Simulation summary

monoclinic ZrO2 (P21/c), Bi on Zr's site, net spin 0 μB at charge +1 and 1 μB at charge 0; HSE (remark: one charge is never the lowest (negative U); the host also self-traps holes; such energies were too low in their lab check); vertical emission energy if radiative (hole capture at charge 0): 1.08 eV; vertical photoionization energy (hole release from charge +1): 3.24 eV
cyclo[CH2CH2CH2CH2CH] adsorbed on Si/Ti-terminated C54-TiSi2(131) (axes a < b < c); rev-vdW-DF2; net Bader charge on the adsorbate: -0.66 e; work function change on adsorption (one adsorbate per 1.11 nm²): -0.66 eV; highest harmonic wavenumber of the adsorbate: 2991 cm-1
SnH3(CH3) + H2 → SnH4 + CH4 (gas-phase protonolysis); transition-state theory with Eckart tunneling on CCSD(T)//ωB97X-D3(BJ) (remark: the same calculation in ωB97M-V missed its lab check on rates; its basis overbinds saddles with such heavy atoms, so the barrier is probably too low); log10 of the rate constant in cm³ molecule⁻¹ s⁻¹ (100 °C, high-pressure limit): -50.4; log10 of the rate constant in cm³ molecule⁻¹ s⁻¹ (200 °C, high-pressure limit): -43.5; log10 of the rate constant in cm³ molecule⁻¹ s⁻¹ (300 °C, high-pressure limit): -38.2; log10 of the rate constant in cm³ molecule⁻¹ s⁻¹ (400 °C, high-pressure limit): -34.3
Cl-loss channel forming NbCl4(AsH3)⁻ in DEA to gaseous NbCl5(AsH3); CCSD(T)//ωB97X-D3(BJ) (remark: not checked against measurements; a large triples correction); thermochemical threshold energy at 0 K: 0.36 eV